Computed values

Compound & Symmetry & Case & experiment & Theory & Remark & Result \\
\hline
FeCoB$_{2}$ & Amm2, no. 38 & - & - & PET-OMat-S (machine-learned potential) & - & average volume per atom 7.9 Å³ per atom \\
TiTa$_{3}$ & Fm$\bar{3}$m, no. 225 & - & - & SevenNet-l3i5 (machine-learned potential) & - & formation energy 0.07 eV per atom \\
Na$_{3}$Ba$_{2}$SrAsSb$_{2}$ & Amm2, no. 38 & - & - & TASK & - & theoretical lowest direct band-gap energy E$_{dir}$ 2.046 eV \\
VMnCoPt & Pmmm, no. 47 & - & - & GGA-PBEsol & doubtful & formation energy -0.34 eV per atom \\
Pb$_{5}$MgSe$_{6}$ & C2/m, no. 12 & - & - & r²SCAN & doubtful & directional harmonic mean hole mass ⟨1/m$_{h}$*⟩⁻¹ 0.332 m_e \\
Au$_{8}$Zn$_{3}$ & C2/m, no. 12 & - & - & HSE & - & formation energy -0.17 eV per atom \\
Nb$_{2}$Co & I4/mcm, no. 140 & - & - & r²SCAN & - & theoretical bandgap energy 0.00 eV \\
ScSe5 & Cmcm & - & - & HSE06+D3(BJ) & - & theoretical bandgap energy 0.00 eV \\
B$_{4}$BiAsSb$_{2}$ & Amm2, no. 38 & -0.8% biaxial strain in the (001) plane & - & GW (G0W0@HSE06) & - & theoretical bandgap energy 1.01 eV \\
S & P3221 & +4.5% biaxial strain in the (11-20) plane, other dimensions held & unstrained S (Fddd): band gap 2.6 eV (300 K) & GW (G0W0@r2SCAN) & - & theoretical bandgap energy 3.66 eV \\
Pt7Pd & Fm-3m & at 12 GPa & - & WC & - & average volume per atom 14.5 Å³ per atom \\
Fe$_{3}$Ga$_{2}$Si$_{4}$ & Cmcm, no. 63 & - & - & HSE & - & average volume per atom 12.1 Å³ per atom \\